First-principles data

crystal & method & BSE binding energy of the lowest singlet exciton [eV] & energy difference ΔE between the first non-dark singlet state and the lowest singlet state [meV] & ΔE$_{ST}$ [meV] \\
\hline
double perovskite barium lutetium tantalate & the Bethe-Salpeter equation (on r2SCAN's bands) & 0.651 & 133 & 132.4 \\